{"compound": "TaPd", "space_group": "P4/nmm", "system": "Mg substituting for Pd, 1 in 16", "method": "PBEsol", "DOS near EF (about ±0.4 eV) [states/eV per atom]": 0.698}
{"compound": "Hf6AlInP2", "space_group": "#38", "method": "MACE-MPA-0 (machine-learned potential)", "heat of formation [eV per atom]": -0.62}
{"compound": "Sr2AgGa", "space_group": "#38", "system": "barium replacing strontium (next to 4 Ag and 3 Ga), sublattice concentration 1/12", "method": "r²SCAN+D4", "DOS near EF (about ±0.4 eV) [states/eV per atom]": 0.754}
{"compound": "LaPd6Bi", "space_group": "P4/mmm", "system": "Ni substituting for Pd (next to 4 La and 8 Pd), 1 in 24", "method": "HSE06", "DOS near EF (about ±0.4 eV) [states/eV per atom]": 0.291}
{"compound": "Ta2WMoN4", "space_group": "P2/m", "method": "HSE06", "DOS near EF (about ±0.4 eV) [states/eV per atom]": 0.305}
{"compound": "ScCoPdAl", "space_group": "#216", "system": "(110) face, 8.7 Å thin film", "method": "SevenNet-l3i5 (machine-learned potential)", "surface energy [J m-2]": 1.26}
{"compound": "Cu5Zn2Al", "system": "(100) surface slab, film thickness ca. 7 Å, Miller indices {110} in the underlying tetragonal lattice, Sn substitution at the outermost Al positions", "method": "PBEsol", "work function φ [eV]": 4.56}
{"compound": "Ni7Li4Cu", "space_group": "Pm", "method": "MACE-MPA-0 (machine-learned potential)", "Voigt–Reuss–Hill shear modulus [GPa]": 43.20, "isotropic Young's modulus in the Voigt–Reuss–Hill (VRH) scheme [GPa]": 111.9, "maximum zone-centre vibrational frequency of the computational cell [cm-1]": 473.0, "mixing enthalpy with respect to Pmm2 Ni7Cu5 and Pmm2 Ni7Li5 [meV/atom]": -14.75, "VRH Poisson's ratio": 0.296, "polycrystalline longitudinal sound velocity [km s⁻¹]": 4.973}